DFT results

We ran HSE on K$_4$Li$_8$Bi$_3$Sb [Pm$\bar{3}$m] and found that its calculated band gap with spin-orbit coupling is 0.95 eV, its density is 4.10 g/cm³ and its energy above competing phases is 71 meV/atom.